Simulation summary

Calculations on the reaction Mo(CO)6 → Mo(CO)5* + CO at a full inhibitor layer of 1,3-dimethylimidazol-2-ylidene (bound by IMe + H* → C5H9N2*; 0.7 per nm²) on a-SiO2 slab with 4.1 surface OH per nm² (10 Pa gas pressure, 1.45 nm² cell) with transition-state theory on optB88-vdW//r2SCAN+rVV10 (remark: not checked against measurements; an unconfirmed saddle; one patch of a glass that a learned potential made; the slab has a lower form; with estimated vibrations) yield an Arrhenius activation energy Ea with the adsorbed state as initial state, T = 250 °C of 1.02 eV, a log10[k(250 °C)/s⁻¹] for the adsorbed precursor state reacting of 2.6, a lg(k_rev/s⁻¹), T = 250 °C of 4.7 and a log10 of the probability of reaction per gas-surface collision at 250 °C of -7.8.
With PBEsol on HSE06 geometries, we obtain for Tc in an interstitial position in c-Si (charge 0, spin 1/2, about D2d symmetry, nucleus: Si with 4 Si at 2.35 to 2.36 Å, 8.17 Å from the atom with the most spin, mean of 8 alike) (remark: not a gapped ground state in this method; sensitive to the k-mesh; the isotropic part lacks core polarization) a ²⁹Si isotropic hyperfine coupling constant of -4.25 MHz and an anisotropic ²⁹Si hyperfine constant b (A∥ = a + 2b) of -0.28 MHz.
Calculations on the aqueous conversion of [Ge(C2H3O2)(OH)3(H2O)] (trigonal bipyramidal, singlet, ligand bound by 1 carboxyl O) to [Ge(C2H3O2)(OH)3] (tetrahedral, singlet, ligand bound by 1 carboxyl O) (balanced by liquid water; ligand, in any protonation state: acetate) with LC-ωPBE-D3(BJ)/SMD//B3LYP-D4 with no outer waters (remark: not checked against measurements) yield a standard Gibbs free energy change at 25 °C of -21.3 kJ/mol.
With optB88-vdW//rev-vdW-DF2, we obtain for SiHOH* → OH* + SiH* on Ru(10-15) (remark: the same calculation in rev-vdW-DF2 missed its lab check; the barrier may be far too high, as the path may not begin at the reactant's lowest pose) an activation barrier relative to the adsorbed reactant of 0.70 eV.
Calculations on the (132) face of Ir (Fm-3m, cubic) (non-reconstructed, misoriented from the (111) plane) with LDA on rescaled PBEsol geometries (remark: not checked against measurements) yield a specific surface energy of 3.49 J/m².
Calculations on a Ga atom (neighbours O at 1.82, 1.83, 1.86 and 1.92 Å; nearest metal In at 2.97 Å; 4.2 Å from the defect) at an O vacancy (charge +1; the missing O was bonded to 1 In, 1 Ga and 1 Zn; nearest metals In at 1.7 Å, Zn at 1.9 Å, Ga at 2.7 Å, Zn at 2.9 Å and Zn at 3.6 Å) in amorphous InGaZnO4 of low density (4.75 g/cm³) with r2SCAN (remark: not checked against measurements; a learned potential made the glass; this method's Ga and In couplings were 30 to 70% too small in two measured radicals; the isotropic part lacks core polarization; this form is never the stable one in HSE06) yield a ⁶⁹Ga isotropic HFC constant of 86.3 MHz, a smallest-magnitude ⁶⁹Ga A-tensor principal value of 82.5 MHz, a principal ⁶⁹Ga hyperfine coupling constant of intermediate magnitude of 82.8 MHz and a largest-magnitude principal value of the ⁶⁹Ga hyperfine tensor of 93.5 MHz.
With ωB97M-V//r2SCAN+rVV10, we obtain for the reaction Ga(hfac)* + Hhfac(g) → Ga(hfac)2* + H* (on O) at a top Ga atom (originally bonded to 3 O) on pristine β-Ga2O3(010) (cell area 1.37 nm²) (remark: not checked against measurements; a state may be metastable; crowded by its periodic images; the surface is metastable, as it has a lower form) a ΔE of ligand uptake of -2.63 eV.
Calculations on substitutional N in diamond-cubic Ge (defect charge -1, concentration 1e20 cm⁻³, carrier-phonon scattering not included) with HSE06 (partly with r2SCAN force constants) + T-matrix and Boltzmann transport (remark: the same calculation in r2SCAN missed its lab check on dopants that give free carriers; from a small supercell, whose images affect the defect strongly; the force constants are rough) yield an average defect scattering rate of 0.5 THz phonons from the force-constant difference alone of 0.049 ns⁻¹, an average defect scattering rate of 1 THz phonons from the force-constant difference alone of 0.86 ns⁻¹, an average defect scattering rate of 1.5 THz phonons from the force-constant difference alone of 5.6 ns⁻¹, an average defect scattering rate of 2 THz phonons from the force-constant difference alone of 28 ns⁻¹, an average defect scattering rate of 3 THz phonons from the force-constant difference alone of 25 ns⁻¹ and an average defect scattering rate of 4 THz phonons from the force-constant difference alone of 28 ns⁻¹.
Calculations on tricarbonyl(trimethylenemethane)ruthenium adsorbed on a full inhibitor layer of trimethoxy(propyl)silane (bound by Si(nPr)(OMe)3 + H* → SiC5H13O2* + CH4O; 2.5 per nm²) on a-HfO2 slab with 6.7 surface OH per nm² (supercell area of 1.19 nm²) with HSE06-D3(BJ)//r2SCAN+rVV10 (remark: not checked against measurements; one patch of a glass that a learned potential made) yield a molecular ΔE_ads (negative for binding) of -0.51 eV.
With harmonic transition-state theory on rev-vdW-DF2, we obtain for the H-transfer step from adsorbed CH3CH2CH3 to the Rh(111) surface, CH3CH2CH3* → CH3CH2CH2* + H* (remark: this method missed its lab check on barriers) a log₁₀ of the forward rate constant kf (s⁻¹) at 200 °C of 7.1, a log₁₀ of the forward rate constant kf (s⁻¹) at 300 °C of 8.0, a log₁₀ of the forward rate constant kf (s⁻¹) at 400 °C of 8.7, a log10(k_rev/s⁻¹) at 300 °C, per site at unit coverages of 8.4 and a log10 of the reactive sticking coefficient at 300 °C of -3.6.
With RPBE//rev-vdW-DF2, we obtain for Mo(C6H6)2* → Mo(C6H6)* + C6H6* on Mo(110) precovered with 4.6 H atoms/nm² (A = 1.75 nm²) (remark: a lower path, on which other bonds change too, may exist; the path may rise further; any barrier to entering the layer is left out; only an estimate, as no saddle converged) an Ea,app (from the gas-phase reactant) of 0.81 eV.
With r2SCAN molecular dynamics, we obtain for a struck N lattice atom in Si3N4 (β-Si3N4, PKA off the threefold axes and bonded to 3 Si, 182-atom supercell, 0 K, recoil direction [-0.5 1 -0.5 -0.02], 62° from the direction to a bonded neighbor, impact parameter 0.0 Å with the N atom 4.8 Å ahead) (remark: not checked against measurements; from the kinematics of one head-on collision with a free atom) an E_min of Xe ions to transfer Ed (any surviving defect) of 81.5 eV and an E_min of electrons to transfer Ed (any surviving defect) of 157 keV.